We ran PBEsol on FeSbTe (P21/c) (+2.25% uniaxial strain along [100]) and found that its average electron effective mass is 1.68 m_e.

We ran r2SCAN on SrTiSb2O8 (C2/c, monoclinic) (remark: doubtful) and found that its average electron effective mass is 1.10 m_e.

We ran HSE06 on MgBe3Se4 (P-43m) (-3% biaxial strain in the (001) plane) and found that its average electron effective mass is 0.40 m_e.

We ran LDA on SrPtH4 (Immm, orthorhombic) ([001], [100] shear strain component = +1.12%) and found that its average electron effective mass is 0.25 m_e.

When double perovskite strontium yttrium tantalate (at a pressure of 8 GPa) is calculated with r2SCAN, the average electron effective mass is 0.77 m_e.

When selenium monoxide (SeO) (Ama2, orthorhombic) is calculated with r²SCAN+D3(BJ), the average electron effective mass is 0.27 m_e.

We ran WC on Sc2GeO5 (C2/c, monoclinic) (uniaxial [010] strain of +2%) and found that its average electron effective mass is 0.91 m_e.

When Ca4Sn3O10 (I4/mmm, tetragonal) is calculated with AM05, the average electron effective mass is 0.31 m_e.

We ran r²SCAN+D3(BJ) on C10H4N2S2 (P-1, triclinic) (+1% equibiaxial strain in (010)) (remark: doubtful) and found that its average electron effective mass is 2.17 m_e.

We ran rev-vdW-DF2 on Bi4Sn3O12 (I4/mmm) (on the lattice of Bi4Ti3O12) and found that its average electron effective mass is 0.37 m_e.

We ran PBEsol on corundum-type Mg4Ta2O9 (P-3c1, trigonal) and found that its average electron effective mass is 1.11 m_e.

We ran rSCAN on KBaP (F-43m) (+1.2% biaxial strain in the (110) plane) and found that its average electron effective mass is 0.26 m_e.

We ran r2SCAN on MgZn3S3Te (P3m1) and found that its average electron effective mass is 0.21 m_e.

When ordered AlP0.75Sb0.25 (P-4m2, tetragonal) (in the unit cell of Al4As3Sb) is calculated with BEEF-vdW, the average electron effective mass is 0.18 m_e.

When Sc2Si4O11 (P-1, triclinic) (uniaxial [100] strain of +0.8%) is calculated with r²SCAN+rVV10, the average electron effective mass is 1.42 m_e.

When YIn3AlN5 (Imm2) (on the lattice of ScIn3AlN5) is calculated with LDA, the average electron effective mass is 0.12 m_e.